When the removal of one surface atom as CCl2(g) on diamond(111), with one H on each top C atom, after replacing 9.1 H per nm² by Cl (0.88 nm² cell) is calculated with HSE06//r2SCAN+rVV10 (remark: not checked against measurements; an upper bound), the removal energy at the easiest site found, with any ligands taken from the surface is 7.17 eV.
We ran RPBE//r2SCAN+rVV10 on the removal of one surface atom as Ti(g) on N-covered (3.8 per nm²) rearranged C54-TiSi2(001), starting from the bare surface (1.57 nm² cell) (remark: not checked against measurements; a rebuilt layer, which a real surface needn't reach; an upper bound) and found that its removal energy at the easiest site found, with any ligands taken from the surface is 7.23 eV.
We ran HSE06//r2SCAN+rVV10 on the removal of one surface atom as SiBr(g) on Br-covered Si(111) at 2.6 Br atoms/nm², starting from the clean (2×2) reconstruction with adatoms and rest atoms (1.53 nm² cell) (remark: not checked against measurements; an upper bound) and found that its removal energy at the easiest site found, with any ligands taken from the surface is 4.21 eV.
When the removal of one surface atom as H2O(g) on rearranged amorphous SiO2 with free OH groups after adsorption of 4.1 HCl/nm² (1.45 nm² cell) is calculated with r2SCAN+rVV10 (remark: not checked against measurements; a rebuilt layer, which a real surface needn't reach; an upper bound; one patch of a glass that a learned potential made), the removal energy at the easiest site found, with any ligands taken from the surface is 0.56 eV.
We ran HSE06//r2SCAN+rVV10 on the removal of one surface atom as TiCl4(g) on TiO2-terminated tetragonal SrTiO3(001), initially clean, with 5.0 HCl nm⁻² adsorbed (1.21 nm² cell) (remark: not checked against measurements; a rebuilt layer, which a real surface needn't reach; an upper bound) and found that its removal energy at the easiest site found, with any ligands taken from the surface is 4.44 eV.
When the removal of one surface atom as GaCl3(g) on rearranged form of amorphous InGaZnO4 with OH, after adsorbing 5.2 HCl per nm² (1.16 nm² cell) is calculated with rev-vdW-DF2//r2SCAN+rVV10 (remark: not checked against measurements; a rebuilt layer, which a real surface needn't reach; an upper bound; one patch of a glass that a learned potential made), the removal energy at the easiest site found, with any ligands taken from the surface is 3.87 eV.
When the removal of one surface atom as NF3(g) on ZrN(100), starting from the clean surface, with 4.8 N per nm² each exchanged for 3 F (0.84 nm² cell) is calculated with RPBE//r2SCAN+rVV10 (remark: not checked against measurements; a rebuilt layer, which a real surface needn't reach; an upper bound; its electronic state is in doubt; r2SCAN+rVV10's magnetism here may be an artefact), the removal energy at the easiest site found, with any ligands taken from the surface is 15.72 eV.
We ran HSE06//r2SCAN+rVV10 on the removal of one surface atom as SiCl(g) on 1.9 Cl/nm² adsorbed on the initially bare 4H-SiC (11-20) surface (1.07 nm² cell) (remark: not checked against measurements; an upper bound) and found that its removal energy at the easiest site found, with any ligands taken from the surface is 5.52 eV.
When the removal of one surface atom as AsF3(g) on initially bare GaAs(110), after adsorbing 3.0 F per nm² (1.35 nm² cell) is calculated with HSE06//r2SCAN+rVV10 (remark: not checked against measurements; a rebuilt layer, which a real surface needn't reach; an upper bound), the removal energy at the easiest site found, with any ligands taken from the surface is 4.15 eV.
When the removal of one surface atom as GeCl(g) on Ge(110):H (one H per top Ge atom) after 2.2 nm⁻² of the H is displaced by Cl (1.36 nm² cell) is calculated with rev-vdW-DF2//r2SCAN+rVV10 (remark: not checked against measurements; an upper bound), the removal energy at the easiest site found, with any ligands taken from the surface is 3.81 eV.
We ran HSE06//r2SCAN+rVV10 on the removal of one surface atom as HfCl4(g) on initially clean monoclinic HfO2(-111) with 5.3 HCl per nm² adsorbed (1.31 nm² cell) (remark: not checked against measurements; a rebuilt layer, which a real surface needn't reach; an upper bound) and found that its removal energy at the easiest site found, with any ligands taken from the surface is 5.33 eV.
We ran r2SCAN+rVV10 on the removal of one surface atom as WOF4(g) on W(110) with 21.2 × 10¹⁴ F atoms/cm² adsorbed onto its 0.5 ML (2×1) phase of threefold-hollow O (1.13 nm² cell) (remark: not checked against measurements; a rebuilt layer, which a real surface needn't reach; an upper bound) and found that its removal energy at the easiest site found, with any ligands taken from the surface is 0.60 eV.
When the removal of one surface atom as CuCl(g) on initially bare Cu2O(111), after adsorbing 0.8 HCl per nm² (1.24 nm² cell) is calculated with rev-vdW-DF2//r2SCAN+rVV10 (remark: not checked against measurements; a rebuilt layer, which a real surface needn't reach; an upper bound; its electronic state is in doubt), the removal energy at the easiest site found, with any ligands taken from the surface is 3.13 eV.
When the removal of one surface atom as AlF3(g) on hydroxylated α-Al2O3(1-102), with 4.1 terminal OH and 4.1 bridging OH per nm², after replacing 5.8 OH per nm² by F (1.22 nm² cell) is calculated with rev-vdW-DF2//r2SCAN+rVV10 (remark: not checked against measurements; a rebuilt layer, which a real surface needn't reach; an upper bound; the starting surface has a lower form), the removal energy at the easiest site found, with any ligands taken from the surface is 4.79 eV.
We ran rev-vdW-DF2//r2SCAN+rVV10 on the removal of one surface atom as Ir(g) on Cl-covered Ir(100) at a coverage of 6.8 Cl atoms/nm², starting from the clean surface (1.18 nm² cell) (remark: not checked against measurements; an upper bound) and found that its removal energy at the easiest site found, with any ligands taken from the surface is 8.14 eV.
When the removal of one surface atom as Ru(g) on initially bare Ru(10-10), after adsorbing 17.4 H per nm² (0.92 nm² cell) is calculated with rev-vdW-DF2//r2SCAN+rVV10 (remark: not checked against measurements; an upper bound; r2SCAN+rVV10's magnetism here may be an artefact), the removal energy at the easiest site found, with any ligands taken from the surface is 8.26 eV.